crystal & case & functional & remark & result \\
\hline
layered hexagonal GaN doped with 16.7 cat% B, held flat & epitaxial constraint: wurtzite-phase (0001), biaxial strain +1%, single quasirandom configuration, Ga40B8N48 & HSE06 on r2SCAN+rVV10 geometries & not checked against measurements & energy relative to the wurtzite film 382.6 meV per formula unit \\
pair of neutral Ni and Te atoms in vacuum & lowest electronic state found, head-on collision, vs. center-of-mass energy & scalar-relativistic ωB97M-V & not checked against measurements & distance of closest approach (at 1 eV) 1.801 Å; distance of closest approach (at 3 eV) 1.717 Å; distance of closest approach (at 10 eV) 1.556 Å; distance of closest approach (at 30 eV) 1.351 Å; distance of closest approach (at 100 eV) 1.093 Å; distance of closest approach (at 300 eV) 0.867 Å \\
an isolated pair of neutral Ni and Hf atoms & lowest electronic state found, head-on collision, by centre-of-mass energy & scalar-relativistic MP2 & not checked against measurements; lacks spin-orbit coupling, which matters here & distance of closest approach (at 100 eV) 1.043 Å \\
rearranged form of amorphous SiO2 with F & one impact of a neutral 25 eV Ar atom, incident along the normal, aimed at a point 0.1 Å from the middle of the widest gap between the top atoms, on a line that passes 1.84 Å from F 0.5 Å below the top and 1.56 Å from O 1.2 Å below the top, slab at 0 K, depths below the host's highest atom, negative above it & r2SCAN molecular dynamics & the total energy wasn't well conserved; one trajectory, not a mean; a learned potential made the glass & kinetic energy of the slab (at 482.4 fs) 4.64 eV; kinetic energy of the slab (at 524.4 fs) 4.26 eV \\
gas-phase reaction Rh(acac)(cod) → Rh(acac) + cod & acac: acetylacetonate, cod: 1,5-cyclooctadiene & r2SCAN-D4//PBE0-D3(BJ) & not checked against measurements; a ground state's spin is unsure & reaction enthalpy at 298 K 398.7 kJ/mol \\
pristine tungsten (110) surface & one impact of a neutral 50 eV Ar atom, incident along the normal, on a line that passes 0.87 Å from W at the top and 0.84 Å from W 2.1 Å below the top, slab at 0 K, at the moment of the greatest force on the projectile & PBEsol on r2SCAN geometries & not checked against measurements; one trajectory, not a mean & potential energy (relative to the slab at rest and the projectile far away) 28.14 eV \\
SiH2Cl2 adsorbed on bare Al(111) & coverage 0.91 per nm², intact & rev-vdW-DF2 & the same calculation in r2SCAN+rVV10 missed its lab check; partly dissociated, with a bond stretched by over 18%; at best metastable, as a reacted form is lower in r2SCAN+rVV10 & adsorption energy (negative if bound) -0.89 eV \\
elementary step SiH2F* + * → SiH2* + F* on TaSi2(10-12) with Si termination & - & rev-vdW-DF2 & not checked against measurements & reaction energy (each species adsorbed separately) -0.08 eV \\